Calculated properties

| Crystal | Space group | Case | Functional | Remark | Result |
|---|---|---|---|---|---|
| ZrN | #225 | Sb substituting for N (Sb(N)) | optB86b-vdW on r2SCAN geometries | not checked against measurements | solution energy of Sb relative to bulk Sb and N2 9.44 eV |
| bare Ge(100) slab with p(2×2) dimer buckling | - | C atom (in C6H14N; bonded to 3 H and C; one of 4 alike) of the adsorbed product of the step SiH3(NiPr2) → SiH3* + NiPr2*, surface concentration Γ = 0.78 nm⁻² | HSE06 ΔSCF on r2SCAN+rVV10 geometries | not checked against measurements; the product may have lower forms | C 1s CLS vs. the C site with 3 H and one C as bonded neighbors in gas-phase SiH3(NiPr2) -1.11 eV |
| IrSi | #62 | Ta substituting for Si (Ta(Si)), element-rich limits at μ_i = μ_i(pure element) or where a vacancy formation energy reaches zero, other compounds neglected | RPBE on r2SCAN geometries | not checked against measurements | solution energy of Ta under Ir-rich conditions, relative to bulk Ta -0.21 eV; solution energy of Ta under Si-rich conditions, relative to bulk Ta 1.12 eV |
| NiSi | Pnma | added Cl atom, having taken the site of one Si, which it pushed off | RPBE + defect scattering theory | not checked against measurements; less reliable, as a host atom has left its site; another form has nearly the same energy | Δρ_0,avg/c in the dilute limit 51.8 μΩ cm per at.% |
| Pd | #225 | vacancy-trapped phosphorus, nearest neighbors of P: 8 Pd | PBEsol on rescaled r2SCAN geometries | not checked against measurements; run without spin, though r2SCAN would give the crystal moments | interstitial P–vacancy binding energy without zero-point correction (positive = attractive) 1.54 eV; trapping energy of interstitial phosphorus at the vacancy (positive if trapping is favourable, including r2SCAN zero-point energy) 1.59 eV |
| aqueous-phase H2O2 oxidation of the Ge-H bond in the Ge(GeH3)(OH)2-H cluster model of Ge | - | multistep oxidation in 1 M etchant with 3 extra explicit solvent waters | LC-ωPBE-D3(BJ)/SMD//B3LYP-D4 | this method missed its lab check; ωB97M-V's barriers for Ge and SiGe are far above those from measured etch rates | Gibbs energy of activation at 25 °C taken as the largest increase from the reactants or any preceding minimum 168.1 kJ mol⁻¹; lg(k/s⁻¹) per bond from Eyring theory at 25 °C and c(etchant) = 1 mol/L -16.7 |
| m-ZrO2 | - | Nb-C pair (Nb(Zr)–C(O)), lowest-energy structure taken separately for each charge | HSE | the supercell may bias an open shell's anisotropy; not checked against measurements | ε(-1/-2) − E_VBM at ΔV/V = -1.5% (hydrostatic) 4.925 eV; ε(-1/-2) − E_VBM at ΔV/V = +1.5% (hydrostatic) 4.800 eV; defect level E(-1/-2) − E_v, (001) biaxial strain of -2% 5.080 eV; defect level E(-1/-2) − E_v, (001) biaxial strain of +2% 4.681 eV; (-1/-2) charge transition level above the VBM at -1% strain under uniaxial stress along [100] 4.913 eV; (-1/-2) charge transition level above the VBM at +1% strain under uniaxial stress along [100] 4.791 eV |
| hydroxylated monoclinic HfO2(-111) slab carrying 2.3 bridging and 2.3 terminal OH groups per square nanometer | - | band of the antisymmetric C-H stretch of CH3 bonded to C (3 modes per cell) at the reacting site after the step O-H* + AlEt3 → O-AlEt2* + C2H6, 1.3 nm² surface cell | GGA-PBEsol | such values missed their lab check in r2SCAN+rVV10; the product may have lower forms | harmonic vibrational frequency (intensity-weighted average) 2984 cm⁻¹ |